Simulation summary

According to DFT-r2SCAN, Ca2 Ga2 Mg1 Pd5 [P4/mbm, no. 127] has an avg. Bader charge (Ca) of 1.38 e, an avg. Bader charge (Mg) of 1.54 e, an avg. Bader charge (Pd) of -0.96 e and an avg. Bader charge (Ga) of 0.24 e. According to DFT-r2SCAN, Ga2 Pd9 Te1 [P4/mmm, no. 123] has an avg. Bader charge (Pd) of -0.19 e, an avg. Bader charge (Ga) of 0.67 e and an avg. Bader charge (Te) of 0.40 e. At the r2SCAN+rVV10 level, CsICl4 [C2/c] shows an avg. Bader charge (Cs) of 0.88 e, an avg. Bader charge (I) of 1.15 e and an avg. Bader charge (Cl) of -0.51 e. According to r2SCAN+U, Mn3(BO3)2 [Pnnm] has an avg. Bader charge (Mn) of 1.56 e, an avg. Bader charge (B) of 2.40 e and an avg. Bader charge (O) of -1.58 e. According to DFT-r2SCAN, Mg1 Sn1 Zn1 [P6$_{3}$mc, no. 186] has an avg. Bader charge (Mg) of 1.55 e, an avg. Bader charge (Zn) of -0.51 e and an avg. Bader charge (Sn) of -1.04 e. According to DFT-r2SCAN, Ir1 Pd1 Sc1 Y1 [F$\bar{4}$3m, no. 216] has an avg. Bader charge (Y) of 1.67 e, an avg. Bader charge (Sc) of 1.61 e, an avg. Bader charge (Ir) of -2.05 e and an avg. Bader charge (Pd) of -1.22 e. According to DFT-r2SCAN, Zn2P2O7 [P-1] has an avg. Bader charge (Zn) of 1.46 e, an avg. Bader charge (P) of 3.90 e and an avg. Bader charge (O) of -1.53 e. According to DFT-r2SCAN, Ca2 Pd7 Si4 [Pmn2$_{1}$, no. 31] has an avg. Bader charge (Ca) of 1.43 e, an avg. Bader charge (Pd) of -0.67 e and an avg. Bader charge (Si) of 0.46 e. According to DFT-r2SCAN, La1 Mg3 P3 [R$\bar{3}$, no. 148] has an avg. Bader charge (La) of 1.75 e, an avg. Bader charge (Mg) of 1.61 e and an avg. Bader charge (P) of -2.19 e. According to r2SCAN+rVV10, germanium(II) selenide (GeSe) [I4/m, no. 87] has an avg. Bader charge (Ge) of 0.70 e and an avg. Bader charge (Se) of -0.70 e. At the DFT-r2SCAN level, RhIr4 [I4/m] shows an avg. Bader charge (Rh) of 0.13 e and an avg. Bader charge (Ir) of -0.03 e. At the DFT-r2SCAN level, C4 Nb4 Ta1 [I4/m, no. 87] shows an avg. Bader charge (Ta) of 1.20 e, an avg. Bader charge (Nb) of 1.60 e and an avg. Bader charge (C) of -1.90 e. According to DFT-r2SCAN, Ca1 Ir2 Nb1 Ta1 [I$\bar{4}$m2, no. 119] has an avg. Bader charge (Ca) of 1.41 e, an avg. Bader charge (Ta) of 1.24 e, an avg. Bader charge (Nb) of 1.21 e and an avg. Bader charge (Ir) of -1.93 e. At the DFT-r2SCAN level, Ga1 Hf1 Zr1 [Fmmm, no. 69] shows an avg. Bader charge (Hf) of 0.70 e, an avg. Bader charge (Zr) of 0.85 e and an avg. Bader charge (Ga) of -1.55 e. According to r2SCAN+rVV10, Br3 Hg1 U1 [R$\bar{3}$, no. 148] has an avg. Bader charge (Hg) of 0.02 e, an avg. Bader charge (U) of 1.97 e and an avg. Bader charge (Br) of -0.66 e. At the r2SCAN+rVV10 level, Ac2 Pu1 S6 Tl3 [C2/m, no. 12] shows an avg. Bader charge (Tl) of 0.59 e, an avg. Bader charge (Ac) of 2.05 e, an avg. Bader charge (Pu) of 1.82 e and an avg. Bader charge (S) of -1.28 e. According to DFT-r2SCAN, Dy1 Ir2 Si2 [P4/nmm, no. 129] has an avg. Bader charge (Dy) of 1.73 e, an avg. Bader charge (Ir) of -2.03 e and an avg. Bader charge (Si) of 1.16 e. According to r2SCAN+U, vanadyl molybdate (VMoO$_{5}$) [Cm, no. 8] has an avg. Bader charge (V) of 2.19 e, an avg. Bader charge (Mo) of 2.88 e and an avg. Bader charge (O) of -1.01 e. At the r2SCAN+rVV10 level, Ga1 In1 Te3 [P2$_{1}$/c, no. 14] shows an avg. Bader charge (In) of 0.87 e, an avg. Bader charge (Ga) of 0.68 e and an avg. Bader charge (Te) of -0.52 e. According to DFT-r2SCAN, NbV2Sn [Ama2] has an avg. Bader charge (Nb) of 0.20 e, an avg. Bader charge (V) of 0.46 e and an avg. Bader charge (Sn) of -1.12 e. At the DFT-r2SCAN level, YFeB4 [Pbam] shows an avg. Bader charge (Y) of 1.78 e, an avg. Bader charge (Fe) of 0.47 e and an avg. Bader charge (B) of -0.56 e. According to DFT-r2SCAN, As1 Eu1 Ge1 Ru2 [I4mm, no. 107] has an avg. Bader charge (Eu) of 1.41 e, an avg. Bader charge (Ru) of -0.43 e, an avg. Bader charge (Ge) of -0.10 e and an avg. Bader charge (As) of -0.46 e. At the r2SCAN+rVV10 level, C$_{15}$H$_{8}$OCl$_{4}$ [P1, no. 1] shows an avg. Bader charge (C) of 0.09 e, an avg. Bader charge (H) of 0.08 e, an avg. Bader charge (O) of -1.18 e and an avg. Bader charge (Cl) of -0.21 e. According to r2SCAN+U, As2 Ba1 Fe1 O8 [C2/m, no. 12] has an avg. Bader charge (Ba) of 1.71 e, an avg. Bader charge (Fe) of 2.07 e, an avg. Bader charge (As) of 2.82 e and an avg. Bader charge (O) of -1.18 e. According to DFT-r2SCAN, Ca4Rh9Ga5 [R-3m] has an avg. Bader charge (Ca) of 1.38 e, an avg. Bader charge (Rh) of -0.80 e and an avg. Bader charge (Ga) of 0.34 e. According to DFT-r2SCAN, Au3 Cu2 V1 [P4/mmm, no. 123] has an avg. Bader charge (V) of 1.13 e, an avg. Bader charge (Cu) of 0.34 e and an avg. Bader charge (Au) of -0.61 e. At the r2SCAN+rVV10 level, MgCl$_{2}$·4H$_{2}$O [Pbcn, no. 60] shows an avg. Bader charge (Mg) of 1.77 e, an avg. Bader charge (O) of -1.29 e, an avg. Bader charge (H) of 0.62 e and an avg. Bader charge (Cl) of -0.78 e. According to r2SCAN+rVV10, Ag2 Cl5 Rb3 [Immm, no. 71] has an avg. Bader charge (Rb) of 0.85 e, an avg. Bader charge (Ag) of 0.58 e and an avg. Bader charge (Cl) of -0.74 e. According to DFT-r2SCAN, Nb2V3Rh [P63/mmc] has an avg. Bader charge (Nb) of 0.69 e, an avg. Bader charge (V) of 0.20 e and an avg. Bader charge (Rh) of -1.97 e. At the r2SCAN+U level, Fe3OF7 [Cc] shows an avg. Bader charge (Fe) of 2.07 e, an avg. Bader charge (O) of -1.13 e and an avg. Bader charge (F) of -0.73 e. At the DFT-r2SCAN level, antiperovskite Fe$_{3}$SnC [Pm$\bar{3}$m, no. 221] shows an avg. Bader charge (Fe) of 0.45 e, an avg. Bader charge (Sn) of 0.06 e and an avg. Bader charge (C) of -1.42 e. At the r2SCAN+rVV10 level, Ca6 N2 Te3 [R$\bar{3}$c, no. 167] shows an avg. Bader charge (Ca) of 1.42 e, an avg. Bader charge (N) of -1.99 e and an avg. Bader charge (Te) of -1.52 e.